compound; space group; case; functional; result
Ga5AsSb4; Imm2; +0.75% uniaxial strain along [100]; DFT (PBE); "first-shell Sb bond distance (max.) 2.696 Å; average transverse strain -0.192 %"
TlIn3SbBi3; Amm2; +1.5% biaxial strain in the (001) plane; DFT (PBE); "first-shell Sb bond distance (max.) 3.920 Å; out-of-plane strain normal to (001) -2.026 %"
orthorhombic antimony selenide; -; -; r2SCAN+D3(BJ); first-shell Sb bond distance (max.) 2.993 Å
In2AlAs2Sb; Imm2; +1.2% biaxial strain in the (010) plane; DFT (PBEsol); "first-shell Sb bond distance (max.) 2.792 Å; out-of-plane strain normal to (010) -0.777 %"
LaSbN2I2; Pmm2; at 4 GPa; PBE+D3(BJ); "first-shell Sb bond distance (max.) 2.191 Å; relative change in volume ΔV/V_0 -9.182 %"
ordered Sn0.5Ge0.5Sb2Te4; C2/m; +1% biaxial strain in the (100) plane; rev-vdW-DF2; "first-shell Sb bond distance (max.) 3.256 Å; out-of-plane strain normal to (100) -1.103 %"
Sb4S3Te3; C2/m; at 1 GPa; PBE+D3(BJ); "first-shell Sb bond distance (max.) 3.044 Å; relative change in volume ΔV/V_0 -2.548 %"
BaSb2; P21/m; +1.2% uniaxial strain along [001]; DFT (PBEsol); "first-shell Sb bond distance (max.) 2.935 Å; average transverse strain -0.348 %"
LaSb2 (lanthanum diantimonide); Cmce; -1.2% biaxial strain in the (001) plane; DFT (PBEsol); "first-shell Sb bond distance (max.) 3.479 Å; out-of-plane strain normal to (001) 1.577 %"
NbSb2 (niobium diantimonide); C2/m; -3.6% biaxial strain in the (010) plane; r2SCAN meta-GGA; "first-shell Sb bond distance (max.) 3.015 Å; out-of-plane strain normal to (010) 3.116 %"
In4Al2P5Sb; Pm; -1.5% uniaxial strain along [001]; DFT (PBEsol); "first-shell Sb bond distance (max.) 2.754 Å; average transverse strain 0.354 %"
In3PSb2; Imm2; +1.5% uniaxial strain along [100]; DFT (PBEsol); "first-shell Sb bond distance (max.) 2.826 Å; average transverse strain -0.424 %"
Ge2Sb2SeTe4; Cm; -3% biaxial strain in the (010) plane; DFT (PBEsol); "first-shell Sb bond distance (max.) 3.103 Å; out-of-plane strain normal to (010) 0.331 %"
Bi3Sb; Pm; +0.75% uniaxial strain along [001]; DFT (PBEsol); "first-shell Sb bond distance (max.) 3.007 Å; average transverse strain -0.145 %"
CdSb (cadmium antimonide); Pbca; -; DFT (PBE); first-shell Sb bond distance (max.) 3.171 Å
ordered AlP0.25As0.5Sb0.25; Pmm2; +1.6% uniaxial strain along [100]; DFT (PBEsol); "first-shell Sb bond distance (max.) 2.644 Å; average transverse strain -0.423 %"
Bi2SbGaTe6; Cm; +1.5% biaxial strain in the (100) plane; rev-vdW-DF2; "first-shell Sb bond distance (max.) 3.268 Å; out-of-plane strain normal to (100) -1.846 %"
ordered Ba0.5Sr0.5Sb2O6; P2/m; +0.75% uniaxial strain along [100]; DFT (PBEsol); "first-shell Sb bond distance (max.) 2.025 Å; average transverse strain -0.270 %"
ordered AlAs0.5Sb0.5; Cm; -0.8% biaxial strain in the (100) plane; DFT (PBEsol); "first-shell Sb bond distance (max.) 2.679 Å; out-of-plane strain normal to (100) 0.450 %"
SbFeO2F2; C2/c; at 2 GPa; r2SCAN meta-GGA; "first-shell Sb bond distance (max.) 2.177 Å; relative change in volume ΔV/V_0 -2.841 %"
ordered Sb2S1.5Se1.5; P21/m; +1% biaxial strain in the (001) plane; r2SCAN+D3(BJ); "first-shell Sb bond distance (max.) 3.490 Å; out-of-plane strain normal to (001) -0.903 %"
Ta3Mn3Sb2; Pmm2; -1.2% biaxial strain in the (010) plane; DFT (PBE); "first-shell Sb bond distance (max.) 3.006 Å; out-of-plane strain normal to (010) 0.769 %"
LiSbSe2; Cm; -1.5% biaxial strain in the (001) plane; DFT-LDA; "first-shell Sb bond distance (max.) 3.168 Å; out-of-plane strain normal to (001) 0.887 %"
Ni2InSb; Pmn21; -4.5% uniaxial strain along [001]; DFT (PBEsol); "first-shell Sb bond distance (max.) 2.672 Å; average transverse strain 1.776 %"